{"compound": "NbV2P", "space_group": "Cmcm", "method": "r²SCAN", "density [g/cm³]": 6.70, "energy above competing phases [meV/atom]": -33, "cohesive energy [eV/atom]": 5.58, "states at Fermi level [per eV per atom]": 0.50}
{"compound": "TbSbO4", "space_group": "P-1", "system": "(010)-oriented surface", "method": "r²SCAN", "surface energy [J/m2]": 1.4}
{"compound": "Fe6AlB2", "space_group": "Immm", "method": "r²SCAN", "formation energy [eV/atom]": -0.1}
{"compound": "monoclinic GaTe", "space_group": "C2/m", "method": "a fit to the RPA's screening (on r2SCAN's bands)", "inverse range of the screening [Å⁻¹]": 1.15}
{"compound": "Y5CuPb3", "space_group": "P63/mcm", "method": "r²SCAN", "volume [Å³/atom]": 27}
{"compound": "alpha-rhombohedral B", "system": "temperature: 300", "method": "HSE06", "lattice thermal conductivity in its best direction at 300 K by the Boltzmann equation in HSE06 [W/(m K)]": 195.85, "mean lattice thermal conductivity with one isotope of each element at 300 K by the Boltzmann equation in HSE06 [W/(m K)]": 163.49, "share of the heat-carrying phonons' scattering that is by four-phonon collisions at 300 K by the Boltzmann equation in HSE06 [%]": 1.2, "free path beyond which half of the heat is carried at 300 K by the Boltzmann equation in HSE06 [nm]": 309.5, "lattice thermal conductivity along a at 300 K by the Boltzmann equation in HSE06 [W/(m K)]": 107.80, "lattice thermal conductivity along b at 300 K by the Boltzmann equation in HSE06 [W/(m K)]": 107.80, "lab value": "B (phase not stated): thermal conductivity 27 W/(m K) (near room temperature)"}
{"compound": "MgZn4Se5", "space_group": "I-4", "method": "HSE06", "calculated least direct gap [eV]": 2.71}
{"compound": "Nb5Si3", "space_group": "I4/mcm", "system": "(321) surface", "method": "r²SCAN", "surface energy [J/m2]": 2.5}